a-Ga-Zn-O (cation ratio Ga:Zn = 5:1), O atom (neighbours Ga at 1.87 Å (which has 4 O), Ga at 1.89 Å (5 O), Ga at 2.07 Å (5 O); 4.46 Å from the defect) at an O vacancy holding one H (charge 0; as H on metal; the missing O was bonded to 3 Ga; nearest metals Ga at 1.5 Å, Ga at 2.9 Å, Ga at 3.1 Å, Ga at 3.2 Å and Ga at 3.3 Å) by LAK on r²SCAN geometries (remark: a learned potential made the glass; this form is never the stable one in HSE06) -> net s spin on the atom (in its PAW sphere) 0.008 electrons, net p spin on the atom (in its PAW sphere) 0.068 electrons
amorphous indium gallium zinc oxide with an atomic ratio of In:Ga:Zn = 4:1:1, In atom (neighbours O at 2.03, 2.08, 2.08 and 2.08 Å; nearest metal Zn at 3.02 Å; 2.51 Å from the defect) at an O vacancy with one H 4.0 Å away (charge 0; as H on metal; the missing O was bonded to 3 In and 1 Ga; the metals nearest to the vacant site are In at 1.8 Å, In at 1.9 Å, In at 2.5 Å, In at 3.3 Å and In at 3.4 Å) by LAK on r²SCAN geometries (remark: a learned potential made the glass; it may ionize in a larger cell; this form is never the stable one in HSE06) -> net s spin on the atom (in its PAW sphere) 0.001 electrons, net p spin on the atom (in its PAW sphere) -0.002 electrons, net d spin on the atom (in its PAW sphere) 0.000 electrons
amorphous indium gallium zinc oxide with an atomic ratio of In:Ga:Zn = 2:1:2, In atom (neighbours O at 2.06, 2.13, 2.16, 2.17 and 2.25 Å; nearest metal Zn at 3.05 Å; 5.23 Å from the defect) at an O vacancy holding one H (charge 0; as H on metal; the missing O was bonded to 2 Ga and 1 Zn; nearest metals Ga at 1.7 Å, Zn at 1.9 Å, Ga at 2.3 Å, Zn at 3.0 Å and In at 3.4 Å) by r²SCAN (remark: a learned potential made the glass; it may ionize in a larger cell; this form is never the stable one in HSE06) -> net s spin on the atom (in its PAW sphere) 0.006 electrons, net p spin on the atom (in its PAW sphere) 0.000 electrons, net d spin on the atom (in its PAW sphere) 0.000 electrons
amorphous indium gallium zinc oxide with an atomic ratio of In:Ga:Zn = 2:1:1, In atom (neighbours O at 2.03, 2.13, 2.14, 2.17 and 2.23 Å; nearest metal Ga at 3.10 Å; 4.31 Å from the defect) at an O vacancy with one H 3.2 Å away (charge 0; as H on metal; the missing O was bonded to 2 Ga and 1 Zn; the metals nearest to the vacant site are Ga at 1.8 Å, In at 1.9 Å, Zn at 1.9 Å, Ga at 3.2 Å and Ga at 3.3 Å) by HSE06 on r²SCAN geometries (remark: a learned potential made the glass; this form is never the stable one in HSE06) -> net s spin on the atom (in its PAW sphere) 0.002 electrons, net p spin on the atom (in its PAW sphere) 0.001 electrons, net d spin on the atom (in its PAW sphere) 0.000 electrons
amorphous InGaZnO4 (a-InGaZnO4), H atom (neighbours Ga at 1.74 Å (which has 4 O), Zn at 1.79 Å (4 O); nearest O at 2.45 and 2.48 Å) at an O vacancy holding one H (charge 0; as H on metal; the missing O was bonded to 2 In and 1 Zn; nearest metals In at 2.0 Å, In at 2.0 Å, Zn at 2.2 Å, Ga at 2.9 Å and Ga at 3.0 Å) by HSE06 on r²SCAN geometries (remark: a learned potential made the glass; it may ionize in a larger cell; this form is never the stable one in HSE06) -> net s spin on the atom (in its PAW sphere) 0.018 electrons
amorphous Ga2O3, H atom (neighbours Ga at 1.54 Å (which has 3 O); nearest O at 2.86 and 2.87 Å) at an O vacancy holding one H (charge 0; as H on metal; the missing O was bonded to 3 Ga; nearest metals Ga at 1.6 Å, Ga at 1.8 Å, Ga at 2.3 Å, Ga at 3.3 Å and Ga at 3.7 Å) by LAK on r²SCAN geometries (remark: a learned potential made the glass; this form is never the stable one in HSE06) -> net s spin on the atom (in its PAW sphere) 0.026 electrons
a-In-Ga-O (cation ratio In:Ga = 1:2), Ga atom (neighbours O at 1.83, 1.83 and 1.91 Å; nearest metal Ga at 2.68 Å; 4.28 Å from the defect) with the most spin in its sphere at an O vacancy holding one H (charge 0; as H on metal; the missing O was bonded to 4 Ga; nearest metals Ga at 1.7 Å, Ga at 2.0 Å, Ga at 2.1 Å, Ga at 2.1 Å and Ga at 3.3 Å) by HSE06 on r²SCAN geometries (remark: a learned potential made the glass; this form is never the stable one in HSE06) -> net s spin on the atom (in its PAW sphere) 0.084 electrons, net p spin on the atom (in its PAW sphere) 0.102 electrons, net d spin on the atom (in its PAW sphere) 0.019 electrons
a-Ga-Zn-O (cation ratio Ga:Zn = 2:1), Ga atom (neighbours O at 1.84, 1.89, 1.91 and 1.94 Å; nearest metal Zn at 2.98 Å; 4.87 Å from the defect) at an O vacancy (charge +1; the missing O was bonded to 2 Ga and 1 Zn; nearest metals Ga at 1.9 Å, Zn at 2.5 Å, Zn at 2.9 Å, Ga at 3.2 Å and Ga at 3.5 Å) by r²SCAN (remark: a learned potential made the glass; this form is never the stable one in HSE06) -> net s spin on the atom (in its PAW sphere) 0.003 electrons, net p spin on the atom (in its PAW sphere) 0.003 electrons, net d spin on the atom (in its PAW sphere) 0.001 electrons
amorphous In-Zn oxide (In:Zn = 1:2), In atom (neighbours O at 2.04, 2.09, 2.14, 2.23 and 2.26 Å; nearest metal Zn at 3.03 Å; 3.67 Å from the defect) at an O vacancy with one H 2.4 Å away (charge 0; as H on metal; the missing O was bonded to 2 In and 1 Zn; the metals nearest to the vacant site are In at 1.8 Å, Zn at 1.8 Å, In at 2.4 Å, In at 3.1 Å and Zn at 3.7 Å) by r²SCAN (remark: a learned potential made the glass; this form is never the stable one in HSE06) -> net s spin on the atom (in its PAW sphere) 0.001 electrons, net p spin on the atom (in its PAW sphere) 0.001 electrons, net d spin on the atom (in its PAW sphere) 0.000 electrons
a-In-Ga-O (cation ratio In:Ga = 1:5), H atom (neighbours Ga at 1.66 Å (which has 4 O), Ga at 1.99 Å (4 O); nearest O at 2.37 and 2.43 Å) at an O vacancy holding one H (charge 0; as H on metal; the missing O was bonded to 4 Ga; nearest metals Ga at 1.9 Å, Ga at 2.1 Å, Ga at 2.5 Å, Ga at 2.5 Å and Ga at 2.6 Å) by LAK on r²SCAN geometries (remark: a learned potential made the glass; it may ionize in a larger cell; this form is never the stable one in HSE06) -> net s spin on the atom (in its PAW sphere) 0.023 electrons
amorphous indium gallium zinc oxide with an atomic ratio of In:Ga:Zn = 3:2:1, Zn atom (neighbours O at 1.87, 1.91 and 2.06 Å; nearest metal Ga at 2.66 Å; 1.68 Å from the defect) at an O vacancy with one H 3.4 Å away (charge 0; as H on metal; the missing O was bonded to 1 Ga and 3 Zn; the metals nearest to the vacant site are Zn at 1.7 Å, Ga at 1.8 Å, Zn at 2.0 Å, In at 3.2 Å and Ga at 3.5 Å) by r²SCAN (remark: a learned potential made the glass; this form is never the stable one in HSE06) -> net s spin on the atom (in its PAW sphere) 0.033 electrons, net p spin on the atom (in its PAW sphere) 0.048 electrons, net d spin on the atom (in its PAW sphere) 0.022 electrons
a-Ga-Zn-O (cation ratio Ga:Zn = 1:5), O atom (neighbours Ga at 1.85 Å (which has 3 O), Ga at 1.93 Å (5 O), Zn at 2.10 Å (4 O), Zn at 2.20 Å (4 O); 2.34 Å from the defect) at an O vacancy with one H 2.4 Å away (charge 0; as H on metal; the missing O was bonded to 1 Ga and 3 Zn; the metals nearest to the vacant site are Ga at 1.7 Å, Zn at 2.1 Å, Zn at 2.1 Å, Zn at 2.5 Å and Ga at 3.2 Å) by HSE06 on r²SCAN geometries (remark: a learned potential made the glass; this form is never the stable one in HSE06) -> net s spin on the atom (in its PAW sphere) 0.007 electrons, net p spin on the atom (in its PAW sphere) 0.064 electrons
amorphous indium gallium zinc oxide with an atomic ratio of In:Ga:Zn = 10:1:1, H atom (neighbours In at 1.98 Å (which has 5 O), In at 2.00 Å (3 O); nearest O at 2.58 and 2.60 Å) at an O vacancy holding one H (charge 0; as H on metal; the missing O was bonded to 4 In; nearest metals In at 1.9 Å, In at 2.0 Å, In at 2.5 Å, In at 2.9 Å and In at 4.1 Å) by r²SCAN (remark: a learned potential made the glass; it may ionize in a larger cell; this form is never the stable one in HSE06) -> net s spin on the atom (in its PAW sphere) 0.077 electrons
amorphous Ga-Zn oxide (Ga:Zn = 1:1), Ga atom (neighbours O at 1.83, 1.83, 1.86 and 1.86 Å; nearest metal Ga at 3.05 Å; 4.16 Å from the defect) at an O vacancy with one H 3.2 Å away (charge 0; as H on metal; the missing O was bonded to 2 Ga and 1 Zn; the metals nearest to the vacant site are Ga at 1.6 Å, Zn at 1.7 Å, Zn at 2.6 Å, Ga at 3.1 Å and Ga at 3.2 Å) by HSE06 on r²SCAN geometries (remark: a learned potential made the glass; this form is never the stable one in HSE06) -> net s spin on the atom (in its PAW sphere) 0.002 electrons, net p spin on the atom (in its PAW sphere) 0.002 electrons, net d spin on the atom (in its PAW sphere) 0.001 electrons
amorphous indium gallium zinc oxide with an atomic ratio of In:Ga:Zn = 1:4:1, H atom (neighbours Ga at 1.60 Å (which has 3 O), In at 2.06 Å (5 O); nearest O at 2.66 and 2.69 Å) at an O vacancy holding one H (charge 0; as H on metal; the missing O was bonded to 1 In and 2 Ga; nearest metals Ga at 1.7 Å, In at 2.2 Å, Ga at 2.9 Å, Ga at 3.2 Å and Ga at 3.6 Å) by r²SCAN (remark: a learned potential made the glass; it may ionize in a larger cell; this form is never the stable one in HSE06) -> net s spin on the atom (in its PAW sphere) 0.001 electrons
amorphous indium gallium zinc oxide with an atomic ratio of In:Ga:Zn = 1:3:6, In atom (neighbours O at 2.05, 2.07, 2.16 and 2.18 Å; nearest metal Zn at 3.04 Å; 3.99 Å from the defect) at an O vacancy holding one H (charge 0; as H on metal; the missing O was bonded to 2 Ga and 2 Zn; nearest metals Ga at 1.8 Å, Ga at 2.1 Å, Zn at 2.5 Å, Zn at 2.9 Å and Zn at 2.9 Å) by HSE06 on r²SCAN geometries (remark: a learned potential made the glass; this form is never the stable one in HSE06) -> net s spin on the atom (in its PAW sphere) 0.018 electrons, net p spin on the atom (in its PAW sphere) 0.021 electrons, net d spin on the atom (in its PAW sphere) 0.012 electrons
amorphous In-Ga-Zn oxide (In:Ga:Zn = 5:1:6), H atom (neighbours In at 1.92 Å (which has 4 O), In at 2.16 Å (5 O); nearest O at 2.53 and 2.68 Å) at an O vacancy holding one H (charge 0; as H on metal; the missing O was bonded to 1 In, 1 Ga and 1 Zn; nearest metals Zn at 1.7 Å, Ga at 1.8 Å, In at 2.3 Å, Zn at 3.4 Å and Zn at 3.5 Å) by r²SCAN (remark: a learned potential made the glass; it may ionize in a larger cell; this form is never the stable one in HSE06) -> net s spin on the atom (in its PAW sphere) 0.018 electrons
a-In-Zn-O (cation ratio In:Zn = 1:1), O atom (neighbours Zn at 1.95 Å (which has 2 O), Zn at 1.98 Å (4 O), In at 2.10 Å (4 O), In at 2.39 Å (6 O); 3.16 Å from the defect) at an O vacancy holding one H (charge 0; as H on metal; the missing O was bonded to 1 In and 2 Zn; nearest metals Zn at 1.8 Å, Zn at 1.9 Å, In at 2.7 Å, Zn at 3.2 Å and Zn at 3.7 Å) by r²SCAN (remark: a learned potential made the glass; this form is never the stable one in HSE06) -> net s spin on the atom (in its PAW sphere) 0.005 electrons, net p spin on the atom (in its PAW sphere) 0.048 electrons
a-In-Ga-O (cation ratio In:Ga = 3:1), O atom (neighbours Ga at 1.85 Å (which has 3 O), In at 2.23 Å (5 O), In at 2.27 Å (6 O); 3.12 Å from the defect) at an O vacancy with one H 2.6 Å away (charge 0; as H on metal; the missing O was bonded to 2 In and 1 Ga; the metals nearest to the vacant site are Ga at 1.9 Å, In at 2.3 Å, In at 2.3 Å, Ga at 3.0 Å and In at 3.4 Å) by LAK on r²SCAN geometries (remark: a learned potential made the glass; this form is never the stable one in HSE06) -> net s spin on the atom (in its PAW sphere) 0.006 electrons, net p spin on the atom (in its PAW sphere) 0.078 electrons
amorphous indium gallium zinc oxide with an atomic ratio of In:Ga:Zn = 1:1:2, In atom (neighbours O at 2.08, 2.12, 2.16 and 2.19 Å; nearest metal Zn at 3.30 Å; 2.06 Å from the defect) at an O vacancy with one H 4.3 Å away (charge 0; as H on metal; the missing O was bonded to 2 In and 2 Zn; the metals nearest to the vacant site are Zn at 1.9 Å, In at 2.1 Å, Zn at 2.2 Å, Zn at 2.6 Å and Zn at 3.2 Å) by r²SCAN (remark: a learned potential made the glass; it may ionize in a larger cell; this form is never the stable one in HSE06) -> net s spin on the atom (in its PAW sphere) 0.042 electrons, net p spin on the atom (in its PAW sphere) 0.021 electrons, net d spin on the atom (in its PAW sphere) 0.006 electrons
amorphous Ga-Zn oxide (Ga:Zn = 1:2), Ga atom (neighbours O at 1.77, 1.78 and 1.80 Å; nearest metal Zn at 3.19 Å; 2.34 Å from the defect) at an O vacancy (charge +1; the missing O was bonded to 3 Ga and 1 Zn; nearest metals Ga at 1.7 Å, Ga at 1.9 Å, Ga at 2.3 Å, Zn at 2.4 Å and Ga at 3.1 Å) by r²SCAN (remark: a learned potential made the glass; this form is never the stable one in HSE06) -> net s spin on the atom (in its PAW sphere) -0.001 electrons, net p spin on the atom (in its PAW sphere) -0.001 electrons, net d spin on the atom (in its PAW sphere) 0.003 electrons
amorphous indium gallium zinc oxide with an atomic ratio of In:Ga:Zn = 1:3:2, In atom (neighbours O at 2.10, 2.11, 2.11, 2.15 and 2.21 Å; nearest metal Ga at 3.04 Å; 4.73 Å from the defect) at an O vacancy holding one H (charge 0; as H on metal; the missing O was bonded to 1 In and 2 Ga; nearest metals Ga at 1.7 Å, In at 2.2 Å, Ga at 2.8 Å, Ga at 2.8 Å and Ga at 3.3 Å) by HSE06 on r²SCAN geometries (remark: a learned potential made the glass; this form is never the stable one in HSE06) -> net s spin on the atom (in its PAW sphere) 0.002 electrons, net p spin on the atom (in its PAW sphere) 0.000 electrons, net d spin on the atom (in its PAW sphere) 0.000 electrons
a-In-Zn-O (cation ratio In:Zn = 1:5), O atom (neighbours Zn at 1.98 Å (which has 2 O), Zn at 2.04 Å (4 O), Zn at 2.16 Å (4 O), In at 2.22 Å (5 O), Zn at 2.28 Å (4 O); 3.1 Å from the defect) at an O vacancy holding one H (charge 0; as H on metal; the missing O was bonded to 1 In and 3 Zn; nearest metals Zn at 1.7 Å, Zn at 2.0 Å, Zn at 2.2 Å, In at 2.7 Å and Zn at 3.2 Å) by LAK on r²SCAN geometries (remark: a learned potential made the glass) -> net s spin on the atom (in its PAW sphere) 0.006 electrons, net p spin on the atom (in its PAW sphere) 0.058 electrons
amorphous indium gallium zinc oxide with an atomic ratio of In:Ga:Zn = 5:1:3, In atom (neighbours O at 2.06, 2.11, 2.20, 2.28 and 2.60 Å; nearest metal In at 3.23 Å; 2.1 Å from the defect) at an O vacancy holding one H (charge 0; as H on metal; the missing O was bonded to 2 In and 2 Zn; nearest metals Zn at 2.0 Å, In at 2.1 Å, In at 2.1 Å, Zn at 3.2 Å and Zn at 3.5 Å) by r²SCAN (remark: a learned potential made the glass; it may ionize in a larger cell; this form is never the stable one in HSE06) -> net s spin on the atom (in its PAW sphere) 0.038 electrons, net p spin on the atom (in its PAW sphere) 0.024 electrons, net d spin on the atom (in its PAW sphere) 0.007 electrons